Calculated properties

When the aqueous conversion of [Zr(H3SiO4)(OH)(H2O)6]²⁺ (dodecahedral, singlet, ligand bound by 1 O, protonated at O ×3) to [Zr(H3SiO4)(OH)(H2O)5]²⁺ (pentagonal bipyramidal, singlet, ligand bound by 1 O, protonated at O ×3) (balanced by liquid water; ligand, in any protonation state: silicate) is calculated with ωB97M-V/SMD//B3LYP-D4 with no outer waters (remark: not checked against measurements), the standard ΔG at 25 °C is -3.5 kJ mol⁻¹.